Calculated properties

At the Eliashberg theory (on r2SCAN's linear response, with PBEsol's spin-orbit correction) level, ScPtIn in P$\bar{6}$2m shows an intrinsic coherence length ξ$_{0}$ (r²SCAN, SOC-corrected where applicable) of 130 nm, a λ × mean-squared phonon energy from r2SCAN (SOC correction included, if any) of 153 meV² and an α²F-weighted log-average phonon energy from r2SCAN, including any correction for SOC of 10.9 meV.
At the Eliashberg theory (on r2SCAN's linear response, with PBEsol's spin-orbit correction) level, A15 Nb$_{3}$Ir shows an intrinsic coherence length ξ$_{0}$ (r²SCAN, SOC-corrected where applicable) of 175 nm, a λ × mean-squared phonon energy from r2SCAN (SOC correction included, if any) of 223 meV² and an α²F-weighted log-average phonon energy from r2SCAN, including any correction for SOC of 18.7 meV.